Simulation summary

cyclo[CCCHCHCCCHCH]* → CHCHCCCHCHCC* on the Al/Ir-terminated (110) surface of IrAl was studied in rev-vdW-DF2 (remark: not checked against measurements), where its ΔE_r (each adsorbed species calculated separately) equals 0.17 eV.
Within RPBE, interstitial C (C(i)) diffusion in W in #229 (path: the lowest for long-range travel) (remark: the same calculation in PBEsol missed its lab check) is found to have a migration volume (positive if pressure raises the barrier) of 1.4 Å³, a lowest slope of migration energy vs. tensile biaxial strain in the (110) plane among hop orientations of -76 meV/%, a strain derivative of the migration barrier for biaxial strain in the (110) plane (tensile positive), maximum over orientations of 58 meV/%, a min. dE_m/dε over orientations (uniaxial stress ∥ [100], tensile ε > 0) of -74 meV/% and a largest (most positive) strain coefficient of the migration energy among orientations, under uniaxial tension along [100] of 113 meV/%.
Within HSE06 hybrid DFT, an O vacancy near an interface of the Hf0.5Zr0.5O2/SiO2/Si(001) stack (2.6 Å into the amorphous SiO2 from interface 3, the second interface of SiO2 with Hf0.5Zr0.5O2, at a site bonded to 1 Hf + 1 Si, Fermi level at the VBM of Si, against O2 molecules) (remark: one site in one model; not checked against measurements) is found to have a defect formation energy E_f for q = +2 of 5.57 eV, a defect formation energy E_f for q = +1 of 5.89 eV and a defect formation energy E_f for q = 0 of 6.22 eV.
Within HSE06 ΔSCF on r2SCAN+rVV10 geometries, a C atom (bonded to 3 H and Si; one of 9 alike) of gaseous tris(trimethylsilyl)antimony (Sb(SiMe3)3) (single molecule in vacuum) (remark: its lab check passed, but lacked some of these elements) is found to have a C 1s CEBE (vs. vacuum, calibrated to one measured line) of 289.56 eV and an E_B(C 1s) − E_B(C 1s of C bonded to 4 H in gas-phase CH4) of -1.28 eV.
Within r2SCAN-D4/SMD//B3LYP-D4, the aqueous cleavage of the In-As bond of InCl2(H2O)-AsH2 (a cluster model of InAs) by HCl (3 further explicit waters, etchant at 1 mol/L, its parts already together, a path on which the metal first binds the new group) (remark: this method missed its lab check; the change with temperature is unreliable; the metal has fewer neighbors than in many solids, so may react far more easily than its film; the metal may hold too few waters; ωB97M-V's barriers on metals are below measured ones) is found to have a log10 of the Eyring rate constant per bond (s⁻¹) at 80 °C and 1 M preassociated etchant of 6.0.
The reaction Ru(cymene)(chd·H)* + H2 → RuH(cymene)* + chd·H2 on methylated amorphous SiO2 (a model of SiOCH), with 2.8 Si-CH3 and 1.4 OH per nm², carrying the product of O-H* + Ru(cymene)(chd) → O-Ru(cymene)(chd·H)* (surface cell area 1.45 nm², p = 10 Pa) was studied in transition-state theory on rev-vdW-DF2//r2SCAN+rVV10 (remark: not checked against measurements; a higher saddle may lie on the way; a lower path may exist; one patch of a glass that a learned potential made; the slab may have a lower form), where its log10(net TOF / s⁻¹) at 150 °C, without competing reactions equals -4.3, its log10(net TOF / s⁻¹) at 250 °C, without competing reactions equals -2.7, its log10(net TOF / s⁻¹) at 350 °C, without competing reactions equals -1.7 and its log10(net TOF / s⁻¹) at 450 °C, without competing reactions equals -0.9.
Within DD-PBE0 on HSE06 geometries, a substitutional Al impurity paired with an interstitial Ni atom in diamond cubic Si in #227 (charge 0, spin 1/2, about Cs symmetry, nucleus: Si with 4 Si at 2.34 to 2.36 Å, 4.51 Å from the atom with the most spin, mean of 2 alike) is found to have a local spin population from Voronoi analysis of 0.022 electrons.
a rutile (110) TiO2/SnO2 SL (alternating 2 and 1 cation planes, relaxed to zero stress, space group P2/m, ideal rutile axes with a ≤ b, single-domain response at constant strain and 0 K) was studied in r2SCAN+rVV10 with PBEsol's Born charges and ε∞ (remark: this method missed its lab check; the rutile cell can't hold a distortion that may lower it; undoped rutile TiO2 comes out much too soft), where its minimum principal static relative permittivity equals 24.7, its principal static dielectric constant ε_2 (ε_1 ≤ ε_2 ≤ ε_3) equals 33.1 and its largest principal component of the total (electronic + ionic) static dielectric tensor equals 376.